DFT-PBEsol gives gallium aluminum antimonide (Ga$_{4}$AlSb$_{5}$) (space group I$\bar{4}$m2) a calculated energy band gap of 0.22 eV. When Al0.2Ga0.8Sb (alloy, F-43m) is measured, the band gap is 0.94 eV (300 K, cast ingot, p-type 8.6e17 to 2.8e18 cm-3, optical).
DFT-PBEsol predicts that the Hf-Ta-Au compound Hf$_{2}$TaAu (space group P4/mmm) has a calculated energy band gap of 0.00 eV.